Calculated properties

[r2SCAN+rVV10] PbZrO3(100) on CuAlTe2(110), fit 2: W_sep = 0.764 J/m², shortest interatomic distance across the interface = 1.76 Å, potential step due to the interface dipole = -0.894 eV
[r2SCAN+rVV10] Ag3Sn(100) on Ta3I7(110): shortest interatomic distance across the interface = 2.94 Å, potential step due to the interface dipole = 0.124 eV
[r2SCAN+rVV10] tetragonal MoO2(101) on Li2S(110), fit 2: shortest interatomic distance across the interface = 1.84 Å, potential step due to the interface dipole = -0.334 eV
[r2SCAN+rVV10 with HSE06 band edges] film of Li2AgSb(110) on RuGe(110): valence band discontinuity ΔEv (positive if higher in Li2AgSb) = 0.375 eV, conduction band discontinuity ΔEc (positive if higher in Li2AgSb) = 0.491 eV
[r2SCAN+rVV10] Na(111) on Co2FeSi(111): W_sep = 1.54 J/m², shortest interatomic distance across the interface = 2.91 Å, work function difference (Na minus Co2FeSi) = -2.42 eV
[r2SCAN+rVV10] P63/mmc Ru(10-10) on Cmcm YSi(001): W_sep = 3.56 J/m², shortest interatomic distance across the interface = 2.38 Å, work function difference (Ru minus YSi) = 1.67 eV
[r2SCAN+rVV10 with HSE06 band edges] Bi(01-12)/CdSiAs2(110) interface (remark: this method failed a lab check: a barrier's change between two metals on one substrate): n-type Schottky barrier = 0.891 eV, p-type Schottky barrier = 0.563 eV
[r2SCAN+rVV10 with HSE06 band edges] film of Cs2O(0001) on MgO(100): valence band discontinuity ΔEv (positive if higher in Cs2O) = 3.85 eV, conduction band discontinuity ΔEc (positive if higher in Cs2O) = -0.573 eV
[r2SCAN+rVV10 with HSE06 band edges] Pt(110)/cubic ZnS(110) interface (remark: this method failed a lab check: a barrier's change between two metals on one substrate): n-type Schottky barrier = 1.30 eV, p-type Schottky barrier = 2.11 eV; vs experiment: Pt on ZnS: Schottky barrier for electrons 1.84 eV (300 K, n-type, highest reported value)
[r2SCAN+rVV10] AgGaTe2(103) on K2S3(110): W_sep = 0.289 J/m², shortest interatomic distance across the interface = 2.35 Å, potential step due to the interface dipole = 1.18 eV
[r2SCAN+rVV10 with HSE06 band edges] film of LaLuO3(100) on Si3Ge(110) [diamond structure (100)], fit 2: valence band discontinuity ΔEv (positive if higher in LaLuO3) = -3.69 eV, conduction band discontinuity ΔEc (positive if higher in LaLuO3) = 2.04 eV
[r2SCAN+rVV10] ZnSe(110) on LaGaO3(100): W_sep = 1.26 J/m², shortest interatomic distance across the interface = 1.99 Å, potential step due to the interface dipole = 1.33 eV
[r2SCAN+rVV10 with HSE06 band edges] film of CaH2(001) on AlGaN2(010) [wurtzite (10-10)]: valence band discontinuity ΔEv (positive if higher in CaH2) = -0.261 eV, conduction band discontinuity ΔEc (positive if higher in CaH2) = -0.520 eV
[r2SCAN+rVV10 with HSE06 band edges] P21/m Zn3Mo2O9(001) on Fm-3m AgCl(111): valence band discontinuity ΔEv (positive if higher in Zn3Mo2O9) = -1.05 eV, conduction band discontinuity ΔEc (positive if higher in Zn3Mo2O9) = 0.999 eV
[r2SCAN+rVV10] AuSn(10-11) on PbSe(100) (remark: this method failed a lab check: work of separation): W_sep = 0.819 J/m²
[r2SCAN+rVV10 with HSE06 band edges] film of Zn3P2(100) on BP(110): valence band discontinuity ΔEv (positive if higher in Zn3P2) = 0.415 eV, conduction band discontinuity ΔEc (positive if higher in Zn3P2) = -0.364 eV
[r2SCAN+rVV10 with HSE06 band edges] film of AlGaAs2(112) [zincblende (110)] on LaSeF(10-10): valence band discontinuity ΔEv (positive if higher in AlGaAs2) = 1.19 eV, conduction band discontinuity ΔEc (positive if higher in AlGaAs2) = 0.488 eV
[HSE06 + spin-orbit coupling] GaAs/In0.3125Ga0.6875As on In0.15Ga0.85As(001): conduction band discontinuity ΔEc (positive if higher in In0.3125Ga0.6875As) = -0.263 eV, valence band discontinuity ΔEv (positive if higher in GaAs) = -0.0406 eV, computed band gap Eg of GaAs = 1.14 eV, computed band gap Eg of In0.3125Ga0.6875As = 0.840 eV
[r2SCAN+rVV10] Nb5Te4(100) on La2O2Te(103): shortest interatomic distance across the interface = 3.15 Å, potential step due to the interface dipole = 0.247 eV
[r2SCAN meta-GGA] TeY2Zn2 [P-6m2, No. 187]: V/N = 24 Å³/atom
[r2SCAN+rVV10 with HSE06 band edges] film of K2HgO2(101) on MgF2(100), fit 2: valence band discontinuity ΔEv (positive if higher in K2HgO2) = 4.47 eV, conduction band discontinuity ΔEc (positive if higher in K2HgO2) = -1.87 eV
[r2SCAN meta-GGA] Ni2Si3Zr2 [C2/m, No. 12]: magnetic moment = 0.0 μB/atom
[r2SCAN+rVV10] F-43m GaP(110) on P21/m HfSe3(001): W_sep = 0.336 J/m², shortest interatomic distance across the interface = 3.20 Å, potential step due to the interface dipole = 0.612 eV
[r2SCAN+rVV10] hexagonal C(0001) on K2O(111): shortest interatomic distance across the interface = 3.06 Å, potential step due to the interface dipole = 2.35 eV